{"compound": "Sc2InAl2N5", "space_group": "R-3m", "system": "-3.6% equibiaxial strain in (11-20)", "method": "PBE", "average electron effective mass [m₀]": 0.41}
{"compound": "Ba2ZrPbO6", "space_group": "P4/mmm", "method": "PBEsol", "average electron effective mass [m₀]": 0.20}